Calculations on a N-on-Se substitution (N_Se) in B1 ScSe (1 in 16) with GGA-PBEsol (remark: doubtful) yield a substitution energy E_sub of -0.2 eV.

Calculations on a Cr-on-Ni substitution (Cr_Ni) in tetragonal Ta₂NiO₆ in No. 136 (12.5% Cr) with r²SCAN yield an a-axis lattice constant of 4.724 Å, a unit-cell edge length c of 9.087 Å, an average nearest-neighbor distance at the 6-coordinate dopant site of 2.009 Å and a change in average atomic volume of -0.107 %.

With HSE, we obtain for a neutral Ni vacancy in WRhPtNi in I-4m2 (32-atom cell, from the pure elements) (remark: doubtful: it includes the strain energy of another functional's geometry) an energy of formation of 1.5 eV.

Calculations on a Sn-on-Al substitution (Sn_Al) (site 2 of 3) in orthorhombic Al₈AgY₂ in No. 65 (1 in 24) with GGA-PBEsol yield a substitution energy E_sub of 0.2 eV.

With LAK, we obtain for orthorhombic Mg₆Ba₂SiGe₂ in No. 38 an atomic volume of 27 Å3/atom.

Calculations on tetragonal Zn₃MgBa₂Si₄ in No. 115 with PET-OMAD-S (machine-learned potential) yield an E_form of -0.3 eV atom⁻¹.

Calculations on a two-dimensional structure of rhombohedral Hf₂PSe₂ in No. 166 (3 layers) with optB86b-vdW yield an electronic DOS in a window of about ±0.2 eV centered on the Fermi energy of 0.316 states/eV per atom.

Calculations on InAl3P2Sb2 in R3m with PET-MAD-S 1.6 (machine-learned potential) yield a single-crystal elastic constant C44 of 26.36 GPa, a Poisson's ratio from the Hill-averaged bulk and shear moduli of 0.282, a theoretical Vickers hardness (Hv, empirical model) of 4.602 GPa, a speed of sound (longitudinal, polycrystalline) of 5.018 km/s, a transverse acoustic velocity vT in polycrystalline form of 2.764 km/s and a Debye temperature ΘD from the average sound velocity of 309.3 K.

Calculations on tetragonal GaAuMg₆ in No. 139 with GGA-PBEsol yield a K0 of 48 GPa.

Calculations on a Sn-on-W substitution (Sn_W) in tetragonal WGe₂ in No. 139 (1 in 9) with HSE yield an electronic DOS in a window of about ±0.4 eV centered on the Fermi energy of 0.242 states/eV per atom.

In the lab, bulk TiO2 (brookite, Pbca) shows a band gap of 3.0 eV. Calculations on brookite TiO₂ (010) in No. 61 (4.6 Å film) with HSE yield a calculated Eg^dir of 5.047 eV.

With MACE-MPA-0+D3(BJ) (machine-learned potential), we obtain for tetragonal SnHf₂GeO₈ in No. 119 an atomic volume of 13 Å3/atom.

With PET-MAD-S 1.6 (machine-learned potential), we obtain for tetragonal YCa₄Se₅ in No. 139 (remark: without LO-TO splitting) a highest phonon wavenumber at q = 0 (without LO–TO splitting) of 216 cm^-1.

Calculations on NpO2 in Fm-3m with GGA-PBEsol yield a highest spin moment of any atom of 2.645 μ_B.

With HISS, we obtain for monoclinic Zn₂MgRb₂Se₄ (010) in No. 12 (8.0 Å film) a calculated bandgap of 2.6 eV.

Calculations on Li3MnO4 in Pmn21 with HSE yield a calculated largest eigenvalue gap in the neighborhood of the Fermi level of 3.617 eV, a calculated E_LUMO − E_HOMO of 3.617 eV and a highest spin moment of any atom of 1.666 μ_B.